Al4N3Sb (space group Cm, monoclinic) was studied in SOGGA11, where its atomic volume equals 15 Å³/atom.